thortveitite-type In2Ge2O7 (C2/m), Ta substituting for Ge, 1 in 8 by BEEF-vdW (remark: doubtful: it includes the strain energy of another functional's geometry) -> substitution energy -3.29 eV
LaPt2Zn2 (I4/mmm), Ni substituting for Zn, 1 in 10 by r2SCAN -> lattice constant a 4.053 Å, lattice constant c 11.71 Å, mean distance from the doped site to its 8 nearest neighbours 2.642 Å, change in volume per atom -0.876 %
LiBaBi (P63/mmc, No. 194), Sn atom occupying a Bi lattice site (SnBi), 1/8 substitution by r2SCAN -> substitution energy 1.61 eV
Sr2Cu2ZnO2S2 (I4/mmm, No. 139), (1 0 0) face, film 6.0 angstroms in thickness by HSE06 -> surface energy 0.83 J/m²
Rb2IrClBr5 (I4mm) by HSE12 -> largest spin moment on one atom 0.769 μB
Sc2Ni2Si (C2/c, No. 15), (0 1 0) face, film 7.5 angstroms in thickness by AM05 -> density of states within about 0.2 eV of the Fermi level 0.810 states/eV per atom
MoNiCu (P-6m2, No. 187), (11-20) face, film 6.1 angstroms in thickness by HISS -> theoretical band gap 0.00 eV
Mg6CuZn (I4/mmm, No. 139) by r2SCAN -> density of states within about 0.2 eV of the Fermi level 0.349 states/eV per atom
B1 tantalum carbide, Ru atom occupying a Ta lattice site (RuTa), 1/16 substitution by PBEsol -> density of states within about 0.4 eV of the Fermi level 0.347 states/eV per atom
Ag3Cu (P63/mmc, No. 194), (10-10) face, film 9.7 angstroms in thickness by r2SCAN -> mean distance to the nearest neighbour 2.762 Å, distance between the film's outermost nuclei 8.026 Å, shortest distance between two atoms 2.748 Å
Hf2TiO6 (P42/mnm, No. 136) by r²SCAN+D3(BJ) (remark: doubtful) -> electron effective mass 1.82 electron masses
La6Ge3I5 (P-1, No. 2), Te atom occupying an I lattice site (TeI) (site 2 of 3), 1/10 substitution by r2SCAN -> substitution energy 0.71 eV